VNb2CN2 (space group P-3m1) / MACE-MPA-0 (machine-learned potential) / single-crystal elastic constant C44 177.1 GPa / VRH Poisson's ratio 0.290 / vL (polycrystal) 7.784 km s⁻¹ / shear sound speed (polycrystalline) 4.231 km s⁻¹ / elastic Debye temperature θD 645.5 K
Au3InSbBi (space group P2_1/m) / GGA-PBEsol / mean atomic volume 22.5 Å3/atom